compound; symmetry; system; method; remark; result
Zn₅Zr₄Sc; P4/mmm; -; DFT (PBEsol); -; DOS near EF (about ±0.4 eV) 0.674 states/eV per atom
filled skutterudite Ru₄LaAs₁₂; Im3̄; point defect Ir_{Ru}, on 1 of 8 sublattice sites; rev-vdW-DF2; -; DOS near EF (about ±0.4 eV) 0.375 states/eV per atom
InPd₄Y₅; P4/mmm; -; r²SCAN+SOC; -; DOS near EF (about ±0.4 eV) 0.596 states/eV per atom
B2 WMo; Pm-3m; neutral W vacancy, 32-atom cell; r2SCAN meta-GGA; -; DOS near EF (about ±0.4 eV) 0.520 states/eV per atom
Pt₂Ge; P31m; -; DFT (PBEsol); -; DOS near EF (about ±0.4 eV) 0.248 states/eV per atom
Pt5PdCu6; P2/m; Ag substituting for Pt (next to 8 Cu and 4 Pt), 1 in 10; r2SCAN meta-GGA; -; DOS near EF (about ±0.4 eV) 0.813 states/eV per atom
NpYSb₂; P4/mmm; point defect La_{Np}, on 1 of 8 sublattice sites; DFT (PBEsol); -; "DOS near EF (about ±0.4 eV) 1.705 states/eV per atom; spin polarisation of the electronic states near the Fermi level 89.82 %; M_tot per cell 27.34 μB; maximum site-projected spin moment 3.607 μB"
Nb5Si2P; Fmmm; Sb substituting for P, 1 in 4; rev-vdW-DF2; -; DOS near EF (about ±0.4 eV) 0.530 states/eV per atom
Ag₂Pt₃; P3̄m1; -; r2SCAN meta-GGA; -; DOS near EF (about ±0.4 eV) 0.759 states/eV per atom
Ca2Pt2Pd2P3; I-4m2; neutral Ca-on-Pt antisite, 36-atom cell; HSE06 hybrid DFT; -; DOS near EF (about ±0.4 eV) 0.250 states/eV per atom
Co₃YLa₇; P3; point defect V_{Co}[0], supercell of 33 atoms; HSE06 hybrid DFT; -; DOS near EF (about ±0.4 eV) 0.940 states/eV per atom
CaPtP; P-3m1; neutral P vacancy, 54-atom cell; r2SCAN meta-GGA; -; DOS near EF (about ±0.4 eV) 0.494 states/eV per atom
PdPt₂Fe₆Mn₃; Pmm2; point defect Al_{Pt} (next to 6 Fe, 6 Mn, 1 Pd and 1 Pt), on 1 of 4 sublattice sites; DFT (PBEsol); -; "DOS near EF (about ±0.4 eV) 0.980 states/eV per atom; spin polarisation of the electronic states near the Fermi level -1.91 %; M_tot per cell 48.93 μB; maximum site-projected spin moment 3.037 μB"
AlW₄NbN₆; P3m1; -; HSE06 hybrid DFT; -; "DOS near EF (about ±0.4 eV) 0.495 states/eV per atom; GH 62.64 GPa; E_VRH 175.0 GPa; second-order elastic constant C11 320.5 GPa; second-order elastic constant C12 217.0 GPa; second-order elastic constant C13 257.0 GPa"
Pd₃Se₂; Cmcm; point defect Br_{Se} (8-fold site), on 1 of 12 sublattice sites; rev-vdW-DF2; -; DOS near EF (about ±0.4 eV) 0.617 states/eV per atom
GaZnAg₃Mg; P2₁/m; point defect Ag_{Zn}[0], supercell of 36 atoms; HSE06 hybrid DFT; -; DOS near EF (about ±0.4 eV) 0.224 states/eV per atom
YbCu4Al8; Immm; neutral Yb-on-Al antisite (14-fold site), 26-atom cell; HSE06 hybrid DFT; -; DOS near EF (about ±0.4 eV) 0.216 states/eV per atom
Au₄MgBa₂Si₃; P4̄m2; point defect Nᵢ[0], supercell of 40 atoms; HSE06 hybrid DFT; -; DOS near EF (about ±0.4 eV) 0.302 states/eV per atom
Zr₄Hf₃N₇; R3; point defect P_{N} (site 2 of 3), on 1 of 14 sublattice sites; DFT (PBEsol); -; DOS near EF (about ±0.4 eV) 0.338 states/eV per atom
Ta2Nb2Mn; I4/mmm; neutral Ta vacancy, 25-atom cell; optB86b-vdW; -; DOS near EF (about ±0.4 eV) 1.067 states/eV per atom
trisilver arsenate; P4̄3n; point defect Ni_{As}, on 1 of 4 sublattice sites; r2SCAN meta-GGA; -; "DOS near EF (about ±0.4 eV) 0.330 states/eV per atom; spin polarisation of the electronic states near the Fermi level -38.29 %; M_tot per cell 5.002 μB; maximum site-projected spin moment 1.919 μB"
Ir₇V; Fm3̄m; point defect Vac_{Ir}[0] (next to 12 Ir), supercell of 32 atoms; r2SCAN meta-GGA; -; DOS near EF (about ±0.4 eV) 0.771 states/eV per atom
InAg₂Mg; Fm3̄m; point defect Pt_{Ag}, on 1 of 16 sublattice sites; DFT (PBEsol); doubtful; DOS near EF (about ±0.4 eV) 0.231 states/eV per atom
Ni₂TiZrGe₄; P4mm; point defect As_{Ge} (site 1 of 3), on 1 of 16 sublattice sites; HSE06 hybrid DFT; -; DOS near EF (about ±0.4 eV) 0.486 states/eV per atom
Fe3IrSi4; R3; Al substituting for Si (next to 6 Fe, 1 Ir and 6 Si), 1 in 16; HSE06 hybrid DFT; -; "DOS near EF (about ±0.4 eV) 0.213 states/eV per atom; spin polarisation of the electronic states near the Fermi level 1.39 %; M_tot per cell 18.9 μB; maximum site-projected spin moment 2.064 μB"
GaPd₂Sr; R3̄m; point defect V_{Sr}[0] (16-fold site), supercell of 48 atoms; DFT (PBEsol); -; DOS near EF (about ±0.4 eV) 0.397 states/eV per atom
Al₂Pd₉Nb; P4/mmm; point defect In_{Pd} (site 2 of 4), on 1 of 36 sublattice sites; r2SCAN meta-GGA; -; DOS near EF (about ±0.4 eV) 0.232 states/eV per atom
Al₂Au₃; R3̄m; point defect Auᵢ[0], supercell of 35 atoms; SOGGA; -; DOS near EF (about ±0.4 eV) 0.319 states/eV per atom
fluorite-type PtSn2; Fm-3m; Cu substituting for Pt, 25% Cu; HSE06 hybrid DFT; doubtful; DOS near EF (about ±0.4 eV) 0.324 states/eV per atom
Al₂GaCu₉; P4/mmm; -; r²SCAN+SOC; -; DOS near EF (about ±0.4 eV) 0.280 states/eV per atom
InZn₄Ag; F4̄3m; point defect V_{In}[0], supercell of 24 atoms; r2SCAN meta-GGA; doubtful; DOS near EF (about ±0.4 eV) 0.289 states/eV per atom
CaCuO2; P4/mmm; W substituting for Ca, 25% W; DFT (PBEsol); -; DOS near EF (about ±0.4 eV) 0.406 states/eV per atom